DFT results

| Formula | Symmetry | Case | Functional | Remark | E_vac − E_CBM [eV] |
|---|---|---|---|---|---|
| chromium bromide (CrBr2) | #12 | freestanding sheet, 1 layer | DFT (LDA) | not the ground state | 4.76 |